Within ωB97M-V/SMD//B3LYP-D4, the second intermediate in the aqueous cleavage of the In-O bond of In(OH)2(H2O)-OIn(OH)2(H2O) (a cluster model of In2O3) by two HF (3 further explicit waters, etchant at 1 mol/L, its parts already together, a path on which the metal first binds the new group; at this point: with the bond whole and a new group other than water on the metal) is found to have a Wiberg bond order between the central In and the leaving O of 0.35, a partial charge on the central In from IAO population analysis of 1.61 e and a charge of the departing O atom in the intrinsic atomic orbital basis of -0.90 e.